When a C atom (in a molecule with no bond to the surface; bonded to H and 2 N; C-N 1.32 to 1.35 Å) of intact adsorbed 1,2,4-triazole on α-cristobalite SiO<sub>2</sub>(101) surface with 2.4 OSi(CH3)3 and 2.4 OH groups per nm² (θ = 0.61 nm⁻²) is calculated with r2SCAN+rVV10 (remark: one of several forms of this termination), the C–H bond length is 1.08 Å and the height relative to the topmost heavy atom of the surface before adsorption is -0.2 Å.